1. Ag2GaBSSe3 (P1), (001) plane strained biaxially by +1%: DD-RSH-CAM computed lowest direct bandgap 2.482 eV
2. TiNbCu6 intermetallic (P4/mmm): r2SCAN ρ_calc 8.425 g/cm^3, mean nearest-neighbour distance 2.547 angstrom, a-axis length 4.170 angstrom, length of lattice vector c 5.917 angstrom, average distance from the Cu site to its 12 nearest neighbors 2.684 angstrom
3. ZrTiTa2Mo6 intermetallic (Amm2), (001) plane strained biaxially by -1.5%: WC density of states N(E) averaged over approximately EF ± 0.2 eV 0.843 states/eV per atom
4. Cu2ZnGeTe2S2 (Fmm2): r2SCAN ρ_calc 5.358 g/cm^3, mean nearest-neighbour distance 2.384 angstrom, a-axis length 7.925 angstrom, cell length b 8.092 angstrom, length of lattice vector c 11.30 angstrom, average distance between Te and its 4 nearest neighbours 2.580 angstrom
5. BaLaIr (P3m1): vdW-DF-C09 (remark: doubtful: it relaxed to a cell whose proportions differ from the given one's by over 8%) computed band-gap energy 0.0 eV
6. HfZrC (hafnium zirconium carbide) (P3m1): GAM (remark: without LO-TO splitting) ω_max(Γ) 521 cm^-1
7. Hf2Pd intermetallic (I4/mcm): HSE06 computed band-gap energy 0.0 eV
8. LaH2I (R-3m): PET-OMAD-S+D3(BJ) (machine-learned potential) V/N 19 Å^3/atom